{"formula": "C15 Al2Sc", "sg": "Fd-3m", "xc": "r²SCAN+rVV10//rev-vdW-DF2", "remark": "counts from a magnetic state of an element, which rev-vdW-DF2 finds nonmagnetic", "formation enthalpy at 298 K including harmonic vibrational contributions [eV per atom]": -0.542}
{"formula": "alpha-Ta2C", "sg": "P-3m1", "xc": "optB88-vdW//rev-vdW-DF2", "remark": "not checked against measurements", "formation enthalpy at 298 K including harmonic vibrational contributions [eV per atom]": -0.638}
{"formula": "B6O", "sg": "R-3m", "xc": "rev-vdW-DF2", "remark": "not checked against measurements", "harmonic formation enthalpy at 298 K relative to α-B and gaseous O2 at 1 bar [eV per atom]": -0.723}
{"formula": "IrI3 (iridium iodide)", "sg": "Fddd", "xc": "RPBE//rev-vdW-DF2", "remark": "not checked against measurements", "enthalpy of formation at 298 K from solid Ir and I2 gas at 1 bar (harmonic approximation) [eV per atom]": -0.097}
{"formula": "AlB2-type HfB2", "sg": "P6/mmm", "xc": "optB88-vdW//rev-vdW-DF2", "remark": "not checked against measurements", "formation enthalpy at 298 K including harmonic vibrational contributions [eV per atom]": -0.997}
{"formula": "cubic NiP2", "sg": "Pa-3", "xc": "RPBE//rev-vdW-DF2", "remark": "not checked against measurements", "harmonic formation enthalpy at 298 K relative to solid Ni and black P [eV per atom]": -0.369}
{"formula": "ZrCl (zirconium chloride)", "sg": "R-3m", "xc": "rev-vdW-DF2", "remark": "not checked against measurements; its phonons are doubtful", "enthalpy of formation at 298 K from solid Zr and Cl2 gas at 1 bar (harmonic approximation) [eV per atom]": -1.427}
{"formula": "HfBr4", "sg": "C2/c", "xc": "RPBE//rev-vdW-DF2", "remark": "not checked against measurements; has imaginary modes", "enthalpy of formation at 298 K from solid Hf and Br2 gas at 1 bar (harmonic approximation) [eV per atom]": -1.378}
{"formula": "Ta3Br7", "sg": "Cmce", "xc": "r²SCAN+rVV10//rev-vdW-DF2", "remark": "not checked against measurements", "enthalpy of formation at 298 K from solid Ta and Br2 gas at 1 bar (harmonic approximation) [eV per atom]": -1.223}
{"formula": "Rh4Al13", "sg": "C2/m", "xc": "rev-vdW-DF2", "formation enthalpy at 298 K including harmonic vibrational contributions [eV per atom]": -0.599}
{"formula": "hexagonal Cu3P", "xc": "RPBE//rev-vdW-DF2", "remark": "not checked against measurements", "harmonic formation enthalpy at 298 K relative to solid Cu and black P [eV per atom]": -0.034}
{"formula": "MoOBr4", "sg": "P-1", "xc": "rev-vdW-DF2", "remark": "not checked against measurements; has imaginary modes", "ΔH_f(298 K), harmonic, vs. Mo(s), O2(g, 1 bar) and Br2(g, 1 bar) [eV per atom]": -1.004}
{"formula": "Ti4O7", "sg": "P-1", "xc": "RPBE//rev-vdW-DF2", "remark": "not checked against measurements; open d shells are described poorly without a U", "enthalpy of formation at 298 K from solid Ti and O2 gas at 1 bar (harmonic approximation) [eV per atom]": -2.770}
{"formula": "alpha-quartz SiO2", "sg": "P3221", "xc": "rev-vdW-DF2", "remark": "not checked against measurements", "enthalpy of formation at 298 K from solid Si and O2 gas at 1 bar (harmonic approximation) [eV per atom]": -2.857}
{"formula": "orthorhombic RhSi", "xc": "rev-vdW-DF2", "formation enthalpy at 298 K including harmonic vibrational contributions [eV per atom]": -0.781}
{"formula": "V4Zn5", "sg": "I4/mmm", "xc": "rev-vdW-DF2", "remark": "not checked against measurements", "formation enthalpy at 298 K including harmonic vibrational contributions [eV per atom]": -0.049}
{"formula": "PdF2 (palladium fluoride)", "sg": "Pbca", "xc": "optB88-vdW//rev-vdW-DF2", "remark": "not checked against measurements; counts from a falsely ferromagnetic state of an element; open d shells are described poorly without a U", "enthalpy of formation at 298 K from solid Pd and F2 gas at 1 bar (harmonic approximation) [eV per atom]": -1.241}
{"formula": "Ru2B3", "sg": "P63/mmc", "xc": "RPBE//rev-vdW-DF2", "remark": "not checked against measurements", "formation enthalpy at 298 K including harmonic vibrational contributions [eV per atom]": -0.342}
{"formula": "gamma-TiH", "sg": "P42/mmc", "xc": "r²SCAN+rVV10//rev-vdW-DF2", "remark": "not checked against measurements", "enthalpy of formation at 298 K from solid Ti and H2 gas at 1 bar (harmonic approximation) [eV per atom]": -0.411}
{"formula": "CdCl2-type CoCl2", "sg": "R-3m", "xc": "RPBE//rev-vdW-DF2", "remark": "not checked against measurements; open d shells are described poorly without a U", "enthalpy of formation at 298 K from solid Co and Cl2 gas at 1 bar (harmonic approximation) [eV per atom]": -0.539}
{"formula": "Magnéli phase V4O7", "xc": "optB88-vdW//rev-vdW-DF2", "remark": "not checked against measurements; open d shells are described poorly without a U", "enthalpy of formation at 298 K from solid V and O2 gas at 1 bar (harmonic approximation) [eV per atom]": -2.597}
{"formula": "B-Nb2O5", "xc": "r²SCAN+rVV10//rev-vdW-DF2", "remark": "not checked against measurements; has imaginary modes", "enthalpy of formation at 298 K from solid Nb and O2 gas at 1 bar (harmonic approximation) [eV per atom]": -2.921}
{"formula": "O3-NiO2", "xc": "optB88-vdW//rev-vdW-DF2", "remark": "not checked against measurements", "enthalpy of formation at 298 K from solid Ni and O2 gas at 1 bar (harmonic approximation) [eV per atom]": -0.856}
{"formula": "monoclinic CuF2", "xc": "r²SCAN+rVV10//rev-vdW-DF2", "remark": "not checked against measurements; open d shells are described poorly without a U", "enthalpy of formation at 298 K from solid Cu and F2 gas at 1 bar (harmonic approximation) [eV per atom]": -1.861}